Computed values

1. AgZnGe (F-43m): r2SCAN+SOC DOS within ~0.2 eV of EF 0.320 states/eV per atom, average Fermi velocity 10.91 10⁵ m/s
2. Pd2Si3 (P63/mmc), +2.4% uniaxial strain along [0001], other dimensions held: r2SCAN+rVV10 DOS within ~0.2 eV of EF 0.268 states/eV per atom, E_strain 6.608 meV/atom, applied uniaxial stress (σ > 0 for tension) 5.374 GPa
3. AuCuSn (I4/mmm, tetragonal): optB88-vdW DOS within ~0.2 eV of EF 0.327 states/eV per atom
4. LaPd4Zn (Cmmm): LDA (VWN) DOS within ~0.2 eV of EF 0.383 states/eV per atom
5. S2V (R-3m, rhombohedral): LDA (VWN) DOS within ~0.2 eV of EF 0.820 states/eV per atom, average Fermi velocity 2.662 10⁵ m/s, maximum spin magnetic moment on a single atom 0.001 μ_B
6. AlY2Zn3 (Cm, monoclinic): HISS DOS within ~0.2 eV of EF 0.396 states/eV per atom
7. Ag5Li (Pmmm, orthorhombic): GAM (remark: doubtful: it relaxed to a cell whose proportions differ from the given one's by over 8%) DOS within ~0.2 eV of EF 0.326 states/eV per atom
8. HfO4Sc2 (Cmmm, orthorhombic): r2SCAN meta-GGA DOS within ~0.2 eV of EF 0.328 states/eV per atom
9. Co3MoRu3Ta (P4mm, tetragonal): HSE06 hybrid DFT DOS within ~0.2 eV of EF 0.379 states/eV per atom
10. AgGa (R-3m, rhombohedral): HSE06 hybrid DFT DOS within ~0.2 eV of EF 0.315 states/eV per atom, average Fermi velocity 11.21 10⁵ m/s
11. AtHg (F-43m, cubic): TASK DOS within ~0.2 eV of EF 0.723 states/eV per atom, average Fermi velocity 4.191 10⁵ m/s
12. Rh3Ru (I4/mmm, tetragonal): DFT-LDA DOS within ~0.2 eV of EF 1.152 states/eV per atom, average Fermi velocity 5.058 10⁵ m/s
13. InPtRhZn (Pmmm, orthorhombic): DFT (PBEsol) DOS within ~0.2 eV of EF 0.262 states/eV per atom, average Fermi velocity 6.388 10⁵ m/s, Hill-averaged shear modulus GH 70.49 GPa, isotropic Young's modulus in the Voigt–Reuss–Hill (VRH) scheme 187.6 GPa, intraband plasma frequency ωp (isotropic average) 5.086 eV, orientation-averaged ρλ product 15.33 10⁻¹⁶ Ω m²
14. NScZr3 (Pm-3m, cubic): OFR2 DOS within ~0.2 eV of EF 0.922 states/eV per atom
15. Al3IrPt2 (Cmmm, orthorhombic): r2SCAN meta-GGA DOS within ~0.2 eV of EF 0.322 states/eV per atom, intraband plasma frequency ωp (isotropic average) 6.518 eV, orientation-averaged ρλ product 10.39 10⁻¹⁶ Ω m²
16. InMnP (P4/nmm, tetragonal): HSE06 hybrid DFT DOS within ~0.2 eV of EF 0.497 states/eV per atom